Q: What does PBEsol give for SrFeRuO6 (P312) (remark: doubtful)?
A: The transverse speed of sound in a polycrystal is 3.004 km/s and the elastic Debye temperature is 427.6 K.

Q: What does HSE06 give for a neutral C vacancy (V_C) (site 2 of 3) in BeB2C2 (Pmmn, orthorhombic) (supercell size: 40 atoms, reference: pure elements) (remark: doubtful: it includes the strain energy of another functional's geometry)?
A: The formation energy is 5.14 eV.

Q: What does r2SCAN give for a neutral Ta vacancy in TaNi6Zn (P4/mmm) (32-atom cell)?
A: The density of states within about 0.4 eV of the Fermi level is 0.677 states/eV per atom, the spin polarisation near the Fermi level is -57.54 %, the net spin moment of the cell is 6.369 μB and the largest spin moment on one atom is 0.483 μB.

Task: estimate the HSE06 result for Y4CoCu3 (Pmm2, orthorhombic).
Answer: density of states within about 0.4 eV of the Fermi level 0.642 states/eV per atom

Task: estimate the HSE06 result for CrCoNiPt (Pmmm, orthorhombic) (remark: doubtful).
Answer: shear modulus (Hill average) 48.73 GPa, Young's modulus (Hill average) 130.6 GPa, Poisson's ratio (Hill average) 0.340, longitudinal speed of sound in a polycrystal 4.297 km/s, transverse speed of sound in a polycrystal 2.117 km/s and elastic Debye temperature 294.1 K

Task: estimate the HSE06 result for the (11-20) facet of MnRhAs (P63mc, hexagonal) (8.1 Å thick layer) (remark: doubtful: it includes the strain energy of another functional's geometry).
Answer: surface energy 1.12 J/m2

Task: estimate the HLE17 result for a Ni substitutional on Ca (Ni_Ca) in K2NiF4-type Ca2SiO4 (I4/mmm, tetragonal) (with 25% nickel).
Answer: net spin moment of the cell 1.998 μB and largest spin moment on one atom 1.507 μB

Task: estimate the r2SCAN result for Rb substituting for Ba in Ba2Nb5O9 (P4/mmm) (1 in 4).
Answer: density of states within about 0.4 eV of the Fermi level 0.181 states/eV per atom

Q: What does r2SCAN give for a neutral Si vacancy (V_Si) in TiRh2Si (I4/mmm, tetragonal) (32 atoms per supercell)?
A: The density of states within about 0.4 eV of the Fermi level is 0.359 states/eV per atom.

Q: What does HSE06 give for Zr6CoIn2 (P-62m)?
A: The elastic constant C33 is 181.4 GPa, the elastic constant C44 is 56.62 GPa and the Poisson's ratio (Hill average) is 0.287.

Task: estimate the LDA result for Sn substituting for Al in Sc3Zn8Al (R3m) (1 in 4) (remark: doubtful: it includes the strain energy of another functional's geometry).
Answer: substitution energy 0.19 eV

Q: What does r2SCAN+rVV10 give for a 2D form of TiSn2S6 (R-3, rhombohedral) (N = 2 layers) (remark: doubtful: the cells may differ in a second way, such as a distortion that only some of them made, so their differences needn't come from the stated change)?
A: The computed smallest direct gap is 0.924 eV.

Task: estimate the PBEsol result for AsTe2 (C2/m, monoclinic).
Answer: formation energy 0.05 eV/atom

Q: What does HISS give for the (100) surface of LaPt2Ge (Pnma) (11.4 Å film)?
A: The density of states within about 0.2 eV of the Fermi level is 0.438 states/eV per atom.

Task: estimate the HISS result for the (100) facet of Y4CoAg (C2/c, monoclinic) (4.1 Å thick layer) (remark: doubtful: it includes the strain energy of another functional's geometry).
Answer: surface energy 1.31 J/m2

Task: estimate the PBEsol result for a Ge substitutional on Au (Ge_Au) in CuAuO2 (I4122, tetragonal) (substituted fraction x = 1/8).
Answer: density of states within about 0.4 eV of the Fermi level 0.481 states/eV per atom

Task: estimate the SCAN+rVV10 result for a neutral La vacancy (V_La) in La2Ag3GaAl4 (P-4m2, tetragonal) (supercell size: 30 atoms, reference: pure elements) (remark: doubtful: it includes the strain energy of another functional's geometry).
Answer: formation energy 4.57 eV

Task: estimate the evGW0@r2SCAN result for Ca3MnNiO6 (R-3c, rhombohedral) (remark: not the ground state).
Answer: computed widest gap near the Fermi level 4.694 eV and computed gap between filled and empty levels 4.694 eV

Task: estimate the r2SCAN result for a 2D form of NbS2.
Answer: lattice constant a 3.394 Å and height between the outermost atoms 3.039 Å

Task: estimate the r2SCAN+D3(BJ) result for the (010) facet of Ca2MgS3 (Immm, orthorhombic) (13.8 Å thick layer).
Answer: electron affinity 2.04 eV

Task: estimate the PBEsol result for the (100) surface of RuO2 (P42/mnm) (4.5 Å film).
Answer: work function 5.40 eV
In experiments on RuO2 (P42/mnm), the work function is 4.9 eV.

Task: estimate the PBEsol result for Pt9LiAg2 (P-3m1, trigonal).
Answer: computed band gap 0.00 eV

Q: What does PBEsol give for the (10-10) surface of Mo3Co3Al2 (R32) (6.0 Å film)?
A: The density of states within about 0.2 eV of the Fermi level is 1.159 states/eV per atom.

Task: estimate the r2SCAN result for NaCl-type KBr.
Answer: median energy of the optical transitions 9.862 eV

Q: What does LDA give for the (100) surface of TiNiCu2 (P4/nmm) (9.2 Å film)?
A: The work function is 4.36 eV.

Q: What does DSH give for a neutral O vacancy (V_O) (next to 2 Al and 2 Ti) in Al4ZrTiO10 (Amm2, orthorhombic) (48 atoms per supercell)?
A: The computed gap between filled and empty levels is 3.715 eV.

Q: What does r2SCAN give for NiAlS2 (I-42d, tetragonal)?
A: The lattice constant a is 5.261 Å and the lattice constant c is 10.24 Å.

Task: estimate the HSE06 result for the (100) surface of ZrTiN (Pmmn) (9.5 Å film) (remark: doubtful: it includes the strain energy of another functional's geometry).
Answer: surface energy 2.51 J/m2

Task: estimate the BEEF-vdW result for SnSiGe2Se8 (C2, monoclinic).
Answer: energy of mixing from SnGe3Se8 and SnSi3Se8 in the C2 structure 0.963 meV/atom

Task: estimate the r2SCAN result for CaZn2Al2 (P4/nmm, tetragonal).
Answer: formation energy -0.30 eV/atom

Task: estimate the r2SCAN+D3(BJ)-ATM result for a S substitutional on C (S_C) (next to 2 Hf, 3 Ta and 1 V) in HfTa4VC4 (P2/m, monoclinic) (substituted fraction x = 1/16).
Answer: density of states within about 0.4 eV of the Fermi level 0.355 states/eV per atom

Q: What does HSE06 give for the (110) surface of FeRhPd (P4/nmm) (7.6 Å film) (remark: doubtful: it includes the strain energy of another functional's geometry)?
A: The surface energy is 1.79 J/m2.